First-principles data

crystal  system  method  remark  result
O vacancy near the interface of orthorhombic Hf0.5Zr0.5O2(100) on amorphous SiO2  0.3 Å into the orthorhombic Hf0.5Zr0.5O2 from interface 1, total charge 0, reaction: the O vacancy + H2 → 2 H on its cations  RPBE  one path at one site in one model; the bonds that change differ from those named; not checked against measurements  saddle-point energy relative to the neutral site and H2 at infinite separation 1.94 eV; energy of the final state with respect to the neutral site plus free H2 0.28 eV
AlN (wurtzite), Si content 18.8% of cation sites, compensating cation vacancies 6.25% of cation sites  zero stress, one Al36Si9N48 special quasirandom structure (SQS), single-domain  r²SCAN+rVV10  this method missed its lab check  piezoelectric strain coefficient d33 5.6 pm/V; piezoelectric strain coefficient d31 -2.2 pm/V; piezoelectric strain coefficient d15 -2.6 pm/V; effective piezoelectric coefficient d33,f of a clamped film along c 4.30 pm/V